Calculated properties

formula	symmetry	case	functional	result
Ba3ZrTi2O9	Amm2	-3% uniaxial deformation along [100], cell otherwise fixed	PET-MAD-S 1.6 (machine-learned potential)	energy relative to the unstrained structure 11.97 meV/atom; axial stress under uniaxial loading (tensile positive) -9.748 GPa
BaSrHf2O6	Fm-3m	(111) plane strained biaxially by +1%, remaining dimensions unchanged	GGA-PBE	energy relative to the unstrained structure 3.160 meV/atom; mean in-plane stress (negative in compression) 3.609 GPa